At the r2SCAN+rVV10 level, Pt5Au4 (space group I4/mmm) shows a volume of 16.0 Å³ per atom.